{"compound": "Sc7YSr4O16", "space_group": "Pm", "method": "DFT-HSE06", "remark": "doubtful: the cell isn't fully relaxed", "calculated energy band gap [eV]": 5.19}
{"compound": "Li2Rb2OBr2", "space_group": "I4/mmm", "method": "DFT-PBEsol", "calculated energy band gap [eV]": 2.04}
{"compound": "PbLi2GeS4", "space_group": "I-42m", "method": "PBE0", "calculated energy band gap [eV]": 3.76, "measured": "band gap 2.41 eV (tetragonal)"}
{"compound": "Ga2ZnInBa", "space_group": "F222", "method": "WC", "calculated energy band gap [eV]": 0.00}
{"compound": "ordered Cs0.5Na0.5S", "space_group": "Imm2", "method": "DFT-HSE06", "calculated energy band gap [eV]": 2.64}
{"compound": "Ba2NbSnO6", "space_group": "P4/mmm", "method": "DFT-HSE06", "calculated energy band gap [eV]": 0.00}
{"compound": "Mo2WRu3Ni6", "space_group": "C2/m", "system": "-2.4% biaxial strain in the (001) plane", "method": "DFT-HSE06", "calculated energy band gap [eV]": 0.00}
{"compound": "zinc metagermanate", "space_group": "Amm2", "system": "under uniaxial strain of +1% in the [010] direction", "method": "DFT-PBEsol", "calculated energy band gap [eV]": 1.40}
{"compound": "Ir3S8", "space_group": "R-3", "method": "r2SCAN+rVV10", "calculated energy band gap [eV]": 0.00}
{"compound": "MoV2Te6", "space_group": "C2/m", "system": "under uniaxial strain of -1.5% in the [010] direction", "method": "DFT-r2SCAN", "calculated energy band gap [eV]": 0.00}
{"compound": "Na2CsSb", "space_group": "Fm-3m", "method": "SOGGA", "calculated energy band gap [eV]": 0.66}
{"compound": "Sc4GaB3O12", "space_group": "P-1", "method": "DD-RSH-CAM", "calculated energy band gap [eV]": 6.74}
{"compound": "Zr2BiNaO6", "space_group": "Imm2", "method": "DD-RSH-CAM+SOC", "calculated energy band gap [eV]": 4.49}
{"compound": "TaNb2HfC4", "space_group": "Pmmm", "method": "DFT-HSE06", "calculated energy band gap [eV]": 0.00}
{"compound": "Ti2CN", "space_group": "I41/amd", "method": "HISS", "calculated energy band gap [eV]": 0.00}
{"compound": "In7P5Sb2", "space_group": "R3m", "method": "HSEsol", "calculated energy band gap [eV]": 0.00}
{"compound": "gold", "space_group": "R-3m", "method": "HSE12s", "calculated energy band gap [eV]": 0.00, "measured": "Au (phase not stated): band gap 0 eV (a metal, no gap)"}
{"compound": "AcCsSe2", "space_group": "R-3m", "method": "HISS", "calculated energy band gap [eV]": 3.50}
{"compound": "CdPb2Se2Te", "space_group": "P-3m1", "method": "CAM-B3LYP+SOC", "calculated energy band gap [eV]": 2.65}
{"compound": "BiInRb2Cl6", "space_group": "R3", "method": "GW (G₀W₀@PBE)", "calculated energy band gap [eV]": 3.85}
{"compound": "SnZn2Cs2Te4", "space_group": "C2/m", "method": "DFT-r2SCAN", "calculated energy band gap [eV]": 0.63}
{"compound": "Bi2SnZn", "space_group": "I-42d", "system": "under uniaxial strain of +1.5% in the [001] direction, other dimensions fixed", "method": "HISS", "calculated energy band gap [eV]": 0.00}
{"compound": "TiTlLiF6", "space_group": "P312", "method": "DFT-r2SCAN", "calculated energy band gap [eV]": 3.84}
{"compound": "BiSr2SbO6", "space_group": "R-3", "system": "external pressure of 4 GPa", "method": "DFT-HSE06", "calculated energy band gap [eV]": 3.44}
{"compound": "BaSn2O3", "space_group": "C2/c", "method": "DFT-PBEsol", "calculated energy band gap [eV]": 1.13}
{"compound": "ordered Cd0.75Zn0.25Se", "space_group": "P3m1", "method": "DFT (LDA)", "calculated energy band gap [eV]": 0.46}
{"compound": "Al5N2P3", "space_group": "Imm2", "method": "DFT-HSE06", "calculated energy band gap [eV]": 0.69}
{"compound": "Hf4N3O", "space_group": "Cmmm", "method": "AM05", "calculated energy band gap [eV]": 0.00}
{"compound": "TlAgTe2", "space_group": "C2/m", "method": "DFT-HSE06", "calculated energy band gap [eV]": 0.00, "measured": "TlAgTe2 (phase not stated): band gap 0.6 eV"}
{"compound": "InY2RbS4", "space_group": "P-6m2", "system": "under biaxial strain of -2% in the (11-20) plane", "method": "DD-RSH-CAM", "calculated energy band gap [eV]": 2.57}
{"compound": "ordered AlP0.2Sb0.8", "space_group": "R3m", "system": "external pressure of 1.5 GPa", "method": "DFT-PBEsol", "calculated energy band gap [eV]": 0.29}
{"compound": "Rb2VMnF6", "space_group": "Fm-3m", "method": "DFT (LDA)", "calculated energy band gap [eV]": 1.01}